At the DFT-r2SCAN level, an In atom (bonded to 5 O and 1 H; to 6 O without the defect; 1.89 Å from the defect) at an O vacancy holding two H (charge 0; as two H on metals; the missing O was bonded to 1 In, 1 Ga and 1 Zn; nearest metals Zn at 1.5 Å, Ga at 2.0 Å, In at 2.2 Å, Ga at 2.8 Å and Zn at 3.7 Å) in amorphous In-Ga-Zn oxide (In:Ga:Zn = 2:1:1) (remark: not checked against measurements; a learned potential made the glass; with the core hole its sign may differ) shows an initial-state chemical shift of the In 1s binding energy from its mean in the defect-free film of -0.30 eV and an In 1s binding energy shift in the initial-state approximation, relative to the same atom without the defect of 0.38 eV.
At the DFT-r2SCAN level, an In atom (bonded to 4 O; 3.42 Å from the defect) at interstitial H (charge +1; as a hydroxyl; nearest metals Zn at 2.4 Å, Zn at 2.5 Å, Ga at 2.6 Å, In at 2.8 Å and Zn at 2.8 Å) in amorphous InGaZnO4 cooled from the melt at 270 K/ps (remark: not checked against measurements; a learned potential made the glass; includes a lasting rearrangement of the glass; without the cell's charged background, about 0.2 eV higher per unit of positive charge; with the core hole its sign may differ) shows an initial-state chemical shift of the In 1s binding energy from its mean in the defect-free film of 0.00 eV and an In 1s binding energy shift in the initial-state approximation, relative to the same atom without the defect of -0.13 eV.
At the DFT-r2SCAN level, an In atom (bonded to 7 O; to 6 O without the defect; 2.66 Å from the defect) at interstitial H (charge +1; as a hydroxyl; nearest metals In at 2.6 Å, In at 2.7 Å, In at 2.8 Å, Ga at 2.9 Å and In at 3.5 Å) in amorphous indium-gallium oxide (3:1 In:Ga) (remark: not checked against measurements; a learned potential made the glass; without the cell's charged background, about 0.2 eV higher per unit of positive charge; with the core hole its sign may differ) shows an initial-state chemical shift of the In 1s binding energy from its mean in the defect-free film of 0.54 eV and an In 1s binding energy shift in the initial-state approximation, relative to the same atom without the defect of 0.20 eV.
According to DFT-r2SCAN, an In atom (bonded to 5 O; 2.84 Å from the defect) at interstitial H (charge -1; as H on metal; nearest metals Zn at 1.6 Å, In at 2.1 Å, Ga at 2.7 Å, In at 2.8 Å and In at 3.3 Å) in amorphous 2:2:1 indium-gallium-zinc oxide (remark: not checked against measurements; a learned potential made the glass; usually not the lowest form at this charge; includes a lasting rearrangement of the glass; without the cell's charged background, about 0.2 eV higher per unit of positive charge; with the core hole its sign may differ) has an initial-state chemical shift of the In 1s binding energy from its mean in the defect-free film of 0.17 eV and an In 1s binding energy shift in the initial-state approximation, relative to the same atom without the defect of 0.02 eV.